Simulation summary

Task: estimate the r2SCAN-D4/SMD//B3LYP-D4 with no outer waters result for the ligand exchange reaction [Al(H2O)6]³⁺ + C6H12NO4⁻ → [Al(C6H13NO4)(OH)(H2O)4]²⁺ + H2O in water (ligand, in any protonation state: bicinate) (remark: the same calculation in ωB97M-V/SMD missed its lab check; the method's mean absolute error on like measurements is 8.8 log units).
Answer: log10 of the binding constant at 25 °C 20.2

Task: estimate the ωB97M-V/SMD//B3LYP-D4 with 12 explicit outer waters result for the reaction [Au(H2O)2]⁺ + C6H4N3⁻ ⇌ [Au(C6H4N3)(H2O)] + H2O in water (ligand, in any protonation state: benzotriazole) (remark: this method missed its lab check; the method's mean absolute error on like measurements is 1.8 log units).
Answer: log10 of the binding constant at 25 °C 13.6 and standard Gibbs energy of reaction at 25 °C -77.6 kJ/mol

Task: estimate the ωB97M-V/SMD//B3LYP-D4 with no outer waters result for the aqueous equilibrium [In(SO4)(H2O)5]⁺ + SO4²⁻ ⇌ [In(SO4)2(H2O)4]⁻ + H2O (ligand, in any protonation state: sulfate) (remark: this method missed its lab check; the method's mean absolute error on like measurements is 8.1 log units).
Answer: log10 of the binding constant at 25 °C 12.7 and standard Gibbs energy of reaction at 25 °C -72.6 kJ/mol

Q: What does PBE0-D3(BJ)/SMD//B3LYP-D4 with no outer waters give for the complexation reaction [Ag(H2O)5]⁺ + Cl⁻ → [AgCl(H2O)2] + 3 H2O in water (remark: the same calculation in ωB97M-V/SMD missed its lab check; the method's mean absolute error on like measurements is 8.8 log units; a structure keeps a stray imaginary mode)?
A: The log10 of the binding constant at 25 °C is 14.3.

Q: What does r2SCAN-D4/SMD//B3LYP-D4 with no outer waters give for the reaction of [Ca(H2O)9]²⁺ with SO4²⁻ in water to give [Ca(SO4)(H2O)5] and 4 H2O (ligand, in any protonation state: sulfate) (remark: the same calculation in ωB97M-V/SMD missed its lab check; the method's mean absolute error on like measurements is 8.8 log units)?
A: The log10 of the binding constant at 25 °C is 12.1.

Q: What does ωB97M-V/SMD//B3LYP-D4 with no outer waters give for the aqueous equilibrium [Au(H2O)2]⁺ + C3H2O4²⁻ ⇌ [Au(C3H3O4)(OH)]⁻ + H2O (ligand, in any protonation state: malonate) (remark: this method missed its lab check; the method's mean absolute error on like measurements is 8.1 log units)?
A: The log10 of the binding constant at 25 °C is 12.9 and the standard Gibbs energy of reaction at 25 °C is -73.6 kJ/mol.

Q: What does r2SCAN-D4/SMD//B3LYP-D4 with no outer waters give for the aqueous-phase ligand exchange [Ba(H2O)9]²⁺ + C2O4²⁻ → [Ba(C2O4)(H2O)8] + H2O (ligand, in any protonation state: oxalate) (remark: the same calculation in ωB97M-V/SMD missed its lab check; the method's mean absolute error on like measurements is 8.8 log units)?
A: The log10 of the binding constant at 25 °C is 4.9.

Task: estimate the PBE0-D3(BJ)/SMD//B3LYP-D4 with 12 explicit outer waters result for [Bi(H2O)8]^3+ + C3H4N2 <=> [Bi(C3H4N2)(H2O)7]^3+ + H2O (aqueous) (ligand, in any protonation state: pyrazole) (remark: the same calculation in ωB97M-V/SMD missed its lab check; the method's mean absolute error on like measurements is 2.2 log units).
Answer: log10 of the binding constant at 25 °C 2.6

Q: What does PBE0-D3(BJ)/SMD//B3LYP-D4 with 12 explicit outer waters give for [Cu(H2O)4]⁺(aq) + C5H7NO4²⁻(aq) ⇌ [Cu(C5H7NO4)(H2O)]⁻(aq) + 3 H2O (ligand, in any protonation state: L-glutamate) (remark: the same calculation in ωB97M-V/SMD missed its lab check; the method's mean absolute error on like measurements is 2.2 log units)?
A: The log10 of the binding constant at 25 °C is 9.4.

Q: What does PBE0-D3(BJ)/SMD//B3LYP-D4 with no outer waters give for the ligand exchange reaction [In(H2O)6]³⁺ + C3H3N2⁻ → [In(C3H4N2)(OH)(H2O)4]²⁺ + H2O in water (ligand, in any protonation state: imidazole) (remark: the same calculation in ωB97M-V/SMD missed its lab check; the method's mean absolute error on like measurements is 8.8 log units)?
A: The log10 of the binding constant at 25 °C is 25.1.

Q: What does r2SCAN-D4/SMD//B3LYP-D4 with no outer waters give for [In(NH3)4(H2O)2]^3+ + NH3 <=> [In(NH3)5(H2O)]^3+ + H2O (aqueous) (remark: the same calculation in ωB97M-V/SMD missed its lab check; the method's mean absolute error on like measurements is 8.8 log units)?
A: The log10 of the binding constant at 25 °C is 4.1.

Q: What does DLPNO-CCSD(T)/CBS//B3LYP-D4 plus ωB97M-V/SMD solvation with no outer waters give for the aqueous equilibrium [Zn(HO2)2(H2O)3] + HO2⁻ ⇌ [Zn(HO2)3(H2O)2]⁻ + H2O (ligand, in any protonation state: peroxide) (remark: the same calculation in ωB97M-V/SMD missed its lab check; the method's mean absolute error on like measurements is 9.5 log units)?
A: The log10 of the binding constant at 25 °C is 7.9.

Q: What does ωB97M-V/C-PCM//B3LYP-D4 with no outer waters give for the reaction [Zn(H2O)6]²⁺ + H2NSO3⁻ ⇌ [Zn(H2NSO3)(H2O)5]⁺ + H2O in aqueous solution (ligand, in any protonation state: sulfamate) (remark: the same calculation in ωB97M-V/SMD missed its lab check)?
A: The log10 of the binding constant at 25 °C is 4.1.

Q: What does ωB97M-V/SMD//B3LYP-D4 with 12 explicit outer waters give for F⁻ coordination to aqueous [NbF6(H2O)]⁻ that releases H2O and forms [NbF7]²⁻ (remark: this method missed its lab check; the method's mean absolute error on like measurements is 1.8 log units)?
A: The log10 of the binding constant at 25 °C is 2.5 and the standard Gibbs energy of reaction at 25 °C is -14.3 kJ/mol.

Task: estimate the ωB97M-V/SMD//B3LYP-D4 with 12 explicit outer waters result for [Cu(H2O)6]²⁺ + CH5N ⇌ [Cu(CH5N)(H2O)5]²⁺ + H2O in water (ligand, in any protonation state: methylamine) (remark: this method missed its lab check; the method's mean absolute error on like measurements is 1.8 log units).
Answer: log10 of the binding constant at 25 °C 7.0 and standard Gibbs energy of reaction at 25 °C -40.0 kJ/mol

Task: estimate the PBE0-D3(BJ)/SMD//B3LYP-D4 with no outer waters result for the aqueous equilibrium [Mn(H2O)6]²⁺ + C2H3O2⁻ ⇌ [Mn(C2H3O2)(H2O)4]⁺ + 2 H2O (ligand, in any protonation state: acetate) (remark: the same calculation in ωB97M-V/SMD missed its lab check; the method's mean absolute error on like measurements is 8.8 log units).
Answer: log10 of the binding constant at 25 °C 6.7

Q: What does ωB97M-V/SMD//B3LYP-D4 with no outer waters give for the aqueous equilibrium [TiCl3(H2O)3]⁺ + Cl⁻ ⇌ [TiCl4(H2O)2] + H2O (remark: this method missed its lab check; the method's mean absolute error on like measurements is 8.1 log units)?
A: The log10 of the binding constant at 25 °C is 10.8 and the standard Gibbs energy of reaction at 25 °C is -61.5 kJ/mol.

Task: estimate the PBE0-D3(BJ)/SMD//B3LYP-D4 with no outer waters result for the anation of aqueous [NiCl2(H2O)4] by Cl⁻ to give [NiCl3(H2O)3]⁻ and H2O (remark: the same calculation in ωB97M-V/SMD missed its lab check; the method's mean absolute error on like measurements is 8.8 log units).
Answer: log10 of the binding constant at 25 °C 3.7

Task: estimate the ωB97M-V/SMD//B3LYP-D4 with 12 explicit outer waters result for the aqueous equilibrium [Cu(H2O)4]⁺ + CH3S⁻ ⇌ [Cu(CH3S)(H2O)2] + 2 H2O (ligand, in any protonation state: methanethiolate) (remark: this method missed its lab check; the method's mean absolute error on like measurements is 1.8 log units; a structure keeps a stray imaginary mode).
Answer: log10 of the binding constant at 25 °C 10.8 and standard Gibbs energy of reaction at 25 °C -61.8 kJ/mol

Task: estimate the LC-ωPBE-D3(BJ)/SMD//B3LYP-D4 with no outer waters result for the aqueous equilibrium [MnF5]²⁻ + F⁻ ⇌ [MnF6]³⁻ (remark: the same calculation in ωB97M-V/SMD missed its lab check; the method's mean absolute error on like measurements is 8.8 log units).
Answer: log10 of the binding constant at 25 °C -1.2

Q: What does r2SCAN-D4/SMD//B3LYP-D4 with 12 explicit outer waters give for the formation of [Zn(C2H7NO)2(H2O)2]²⁺ from [Zn(C2H7NO)(H2O)4]²⁺ and C2H7NO with release of 2 H2O in aqueous solution (ligand, in any protonation state: ethanolamine) (remark: the same calculation in ωB97M-V/SMD missed its lab check; the method's mean absolute error on like measurements is 1.9 log units)?
A: The log10 of the binding constant at 25 °C is 1.9.

Task: estimate the ωB97M-V/SMD//B3LYP-D4 with 12 explicit outer waters result for the reaction of [Zn(H2O)6]²⁺ with C4H5NO4²⁻ in water to give [Zn(C4H5NO4)(H2O)3] and 3 H2O (ligand, in any protonation state: L-aspartate) (remark: this method missed its lab check; the method's mean absolute error on like measurements is 1.8 log units).
Answer: log10 of the binding constant at 25 °C 9.6 and standard Gibbs energy of reaction at 25 °C -54.9 kJ/mol

Q: What does PBE0-D3(BJ)/SMD//B3LYP-D4 with no outer waters give for the ligand exchange reaction [Ga(H2O)6]³⁺ + H2PO2⁻ → [Ga(H2PO2)(H2O)5]²⁺ + H2O in water (ligand, in any protonation state: hypophosphite) (remark: the same calculation in ωB97M-V/SMD missed its lab check; the method's mean absolute error on like measurements is 8.8 log units)?
A: The log10 of the binding constant at 25 °C is 13.2.

Task: estimate the ωB97M-V/C-PCM//B3LYP-D4 with no outer waters result for the aqueous equilibrium [Cu(SO4)(H2O)5] + SO4²⁻ ⇌ [Cu(SO4)2(H2O)4]²⁻ + H2O (ligand, in any protonation state: sulfate) (remark: the same calculation in ωB97M-V/SMD missed its lab check).
Answer: log10 of the binding constant at 25 °C 13.0

Q: What does PBE0-D3(BJ)/SMD//B3LYP-D4 with no outer waters give for the formation of [MnCl(H2O)5]⁺ from [Mn(H2O)6]²⁺ and Cl⁻ in water with loss of H2O (remark: the same calculation in ωB97M-V/SMD missed its lab check; the method's mean absolute error on like measurements is 8.8 log units)?
A: The log10 of the binding constant at 25 °C is 8.7.

Q: What does r2SCAN-D4/SMD//B3LYP-D4 with 12 explicit outer waters give for [Ru(H2O)6]^3+ + C2H4N4 <=> [Ru(C2H4N4)(H2O)5]^3+ + H2O (aqueous) (ligand, in any protonation state: 3-amino-1,2,4-triazole) (remark: the same calculation in ωB97M-V/SMD missed its lab check; the method's mean absolute error on like measurements is 1.9 log units)?
A: The log10 of the binding constant at 25 °C is 9.9.

Task: estimate the PBE0-D3(BJ)/SMD//B3LYP-D4 with 12 explicit outer waters result for the aqueous equilibrium [ZnF(H2O)5]⁺ + F⁻ ⇌ [ZnF2(H2O)4] + H2O (remark: the same calculation in ωB97M-V/SMD missed its lab check; the method's mean absolute error on like measurements is 2.2 log units).
Answer: log10 of the binding constant at 25 °C -0.8

Q: What does LC-ωPBE-D3(BJ)/SMD//B3LYP-D4 with no outer waters give for the formation of [Ru(C2H7NO)(H2O)4]²⁺ from [Ru(H2O)6]²⁺ and C2H7NO with release of 2 H2O in aqueous solution (ligand, in any protonation state: ethanolamine) (remark: the same calculation in ωB97M-V/SMD missed its lab check; the method's mean absolute error on like measurements is 8.8 log units)?
A: The log10 of the binding constant at 25 °C is 13.9.

Task: estimate the ωB97M-V/SMD//B3LYP-D4 with no outer waters result for the aqueous equilibrium [SnF3]⁻ + F⁻ ⇌ [SnF4]²⁻ (remark: this method missed its lab check; the method's mean absolute error on like measurements is 8.1 log units).
Answer: log10 of the binding constant at 25 °C 1.6 and standard Gibbs energy of reaction at 25 °C -9.2 kJ/mol

Task: estimate the LC-ωPBE-D3(BJ)/SMD//B3LYP-D4 with no outer waters result for the reaction [Al(H2O)6]³⁺ + SO4²⁻ ⇌ [Al(SO4)(H2O)5]⁺ + H2O in aqueous solution (ligand, in any protonation state: sulfate) (remark: the same calculation in ωB97M-V/SMD missed its lab check; the method's mean absolute error on like measurements is 8.8 log units).
Answer: log10 of the binding constant at 25 °C 17.6

Q: What does LC-ωPBE-D3(BJ)/SMD//B3LYP-D4 with no outer waters give for the aqueous equilibrium [Cd(H2O)7]²⁺ + C6H5N3 ⇌ [Cd(C6H5N3)(H2O)5]²⁺ + 2 H2O (ligand, in any protonation state: benzotriazole) (remark: the same calculation in ωB97M-V/SMD missed its lab check; the method's mean absolute error on like measurements is 8.8 log units)?
A: The log10 of the binding constant at 25 °C is 2.8.

Q: What does DLPNO-CCSD(T)/CBS//B3LYP-D4 plus ωB97M-V/SMD solvation with no outer waters give for the aqueous equilibrium [AuI(H2O)] + I⁻ ⇌ [AuI2]⁻ + H2O (remark: the same calculation in ωB97M-V/SMD missed its lab check; the method's mean absolute error on like measurements is 9.5 log units)?
A: The log10 of the binding constant at 25 °C is 15.4.